According to r²SCAN+U, Sr<sub>2</sub>FePtO<sub>6</sub> [P2<sub>1</sub>/c] has a Fe spin moment magnitude (with SOC) of 3.93 μB, a Pt spin moment magnitude (with SOC) of 0.31 μB, an O spin moment magnitude (with SOC) of 0.16 μB and a net spin magnetic moment including spin–orbit interaction of 5.64 μB per formula unit.
At the r²SCAN level, a Vac<sub>In</sub>-Vac<sub>O</sub> pair in bixbyite diindium trioxide shows a lowest energy found at a separation of 3.83 Å relative to the nearest-neighbor pair (charge state -1) of 1.29 eV, a lowest energy found at a separation of 4.03 Å relative to the nearest-neighbor pair (charge state -1) of 1.50 eV, a lowest energy found at a separation of 4.28 Å relative to the nearest-neighbor pair (charge state -1) of 1.51 eV, a lowest energy found at a separation of 4.3 Å relative to the nearest-neighbor pair (charge state -1) of 1.58 eV, a lowest energy found at a separation of 4.31 Å relative to the nearest-neighbor pair (charge state -1) of 1.19 eV and a lowest energy found at a separation of 4.34 Å relative to the nearest-neighbor pair (charge state -1) of 1.37 eV.